{"compound": "gaseous WOCl3", "system": "name: trichlorooxotungsten", "method": "ωB97M-V//ωB97X-D3(BJ)", "remark": "not checked against measurements", "IE_v [eV]": 8.61, "adiabatic IP [eV]": 8.17, "EA_v [eV]": 2.11, "electron affinity (adiabatic) [eV]": 2.52, "anion vertical detachment energy [eV]": 3.01}